Compound & Symmetry & Case & Functional & Remark & Result \\
\hline
Ag$_3$VS$_3$Se & R3m & neutral interstitial Ag (Ag$_{i}$), 32-atom supercell & TM & - & total magnetization of the cell 1 μB; maximum atom-resolved spin moment 0.351 μB \\
Mg$_3$CdZn$_3$O$_7$ & R3m & neutral Mg-site vacancy (VMg) (site 1 of 3), 42-atom supercell & DFT (r2SCAN) & doubtful: the moment doesn't fit the electron count, so bands are partly filled on this k-mesh & total magnetization of the cell 1.75 μB; maximum atom-resolved spin moment 0.453 μB \\
cubic InP & F$\bar{4}$3m & Hf-on-In substitution (HfIn), 1 out of 16 & DFT-PBEsol & - & total magnetization of the cell 0.926 μB; maximum atom-resolved spin moment 0.346 μB \\
MoO$_3$-II & - & Sn-on-Mo substitution (SnMo), 1 out of 8 & rVV10 & - & total magnetization of the cell 2 μB; maximum atom-resolved spin moment 0.942 μB \\
Se$_2$F & P1 & Cl-on-Se substitution (ClSe) (site 4 of 4), with 4.17% chlorine & rVV10 & - & total magnetization of the cell 0.998 μB; maximum atom-resolved spin moment 0.202 μB \\
KMg2Cd2As3 & R-3m & neutral As vacancy (4-fold site), 32-atom cell & DFT (LDA) & doubtful & total magnetization of the cell 0.455 μB; maximum atom-resolved spin moment 0.079 μB \\
CsRb$_2$IrO$_4$ & I$\bar{4}$m2 & S-on-O substitution (SO), 1 out of 16 & DFT (LDA) & - & total magnetization of the cell 8 μB; maximum atom-resolved spin moment 0.920 μB \\
Ba$_2$Lu$_2$O$_5$ & Ima2 & P-on-O substitution (PO) (site 1 of 3), 1 out of 20 & DFT-PBEsol & doubtful: it relaxed to a cell whose proportions differ from the given one's by over 8% & total magnetization of the cell 1 μB; maximum atom-resolved spin moment 0.478 μB \\
Ir$_2$Ni$_8$Zn & C2/m & Ag-on-Ir substitution (AgIr), 1 out of 6 & DFT-PBEsol & doubtful: two programs disagree under PBEsol & total magnetization of the cell 2.098 μB \\
H$_2$MnOCl$_2$ & Pnma & P-on-O substitution (PO), with 12.5% phosphorus & DFT-PBEsol & doubtful: the cell isn't fully relaxed & total magnetization of the cell 39 μB; maximum atom-resolved spin moment 4.232 μB \\
Zn$_3$Sn$_2$O$_7$ & Cmc2$_1$ & neutral Sn-site vacancy (VSn), 48-atom supercell & N12 & - & total magnetization of the cell 3.998 μB; maximum atom-resolved spin moment 0.613 μB \\
Ni$_2$SiO$_4$ spinel & - & Na-on-Ni substitution (NaNi), 1 out of 16 & r²SCAN+rVV10 & - & total magnetization of the cell 29.07 μB; maximum atom-resolved spin moment 1.660 μB \\